DFT results

Substitutional zinc on the gallium site (site 4 of 4) in rhombohedral HgGa4Sb4Se in R3m (1/16 substitution) was studied in r2SCAN meta-GGA, where its lattice constant a equals 4.329 angstrom, its c equals 53.34 angstrom, its average distance from the impurity site to the 4 nearest atoms equals 2.619 angstrom and its ΔV_atom/V_atom equals -0.313 %.

Within HISS+SOC, the (101) face of D1a MoNi4 (d_slab = 6.0 Å) (remark: doubtful: it includes the strain energy of another functional's geometry) is found to have a γ_surf of 3.04 J/m².

Within r2SCAN meta-GGA, monoclinic Cd2Zn3HgS3Se3 in Cm is found to have a volumetric mass density of 5.491 g/cm³, an avg. NN distance rNN of 2.436 angstrom, a lattice constant a of 17.94 angstrom, a unit-cell parameter b of 4.053 angstrom, a c of 8.156 angstrom and a lattice angle β of the conventional cell of 103.2 degrees.

The (10-10) face of hexagonal Pd2AgZn6 in P-62m (d_slab = 19.2 Å) was studied in vdW-DF-C09 (remark: doubtful: it includes the strain energy of another functional's geometry), where its γ_surf equals 1.83 J/m².

monoclinic MnFePt2Ni8 in C2/m was studied in r2SCAN meta-GGA, where its mean atomic volume equals 11.8 Å^3/atom.

A neutral gallium vacancy defect in trigonal ordered Ga0.25Al0.75P0.75Sb0.25 in P3m1 (32-atom supercell) was studied in HSE06 hybrid DFT (remark: doubtful: the moment doesn't fit the electron count, so bands are partly filled on this k-mesh), where its theoretical width of the largest electronic gap close to EF equals 0.605 eV, its theoretical E_gap (HOMO-LUMO) equals 0.000 eV, its total spin moment per cell equals 2 Bohr magnetons and its largest single-site spin moment (m_max) equals 0.333 Bohr magnetons.

Within r2SCAN meta-GGA, substitutional ruthenium on the iridium site (site 2 of 3) in orthorhombic MgLa2Ir4Si3 in C222 (1/12 substitution) is found to have a substitution energy of 0.39 eV.

trigonal NbW4Mo in P3m1 was studied in PET-OMAD-S (machine-learned potential), where its C44 equals 104.3 GPa, its Poisson's ratio (Voigt–Reuss–Hill average) equals 0.331, its longitudinal sound velocity vl (polycrystalline) equals 4.989 km s⁻¹, its shear sound speed (polycrystalline) equals 2.509 km s⁻¹ and its elastic-constant Debye temperature TD equals 333.0 K.

Within DFT (PBEsol), a neutral magnesium interstitial in monoclinic Ca3Mg7Ag4 in C2/m (42-atom supercell) is found to have a density of states within about 0.4 eV of the Fermi energy of 0.526 states/eV per atom.

Within DFT-LDA, a neutral Al vacancy (site 1 of 2) in defect chalcopyrite CdAl2S4 in I-4 (35-atom cell) is found to have a total spin moment per cell of 1 Bohr magnetons and a largest single-site spin moment (m_max) of 0.206 Bohr magnetons.

Within PBEsol+DMFT, substitutional selenium on the oxygen site (site 2 of 3) in orthorhombic Sr4Fe4O11 in Cmmm (1/22 substitution) (remark: not the ground state) is found to have a largest persistent d-electron local moment in the paramagnet of 4.499 Bohr magnetons and a maximum short-time (τ = 0) d-shell moment of 4.552 Bohr magnetons.

Within DFT-LDA, the (110) face of tetragonal Hf2Au3 in P4/nmm (d_slab = 9.9 Å) is found to have a theoretical electronic band gap of 0.00 eV.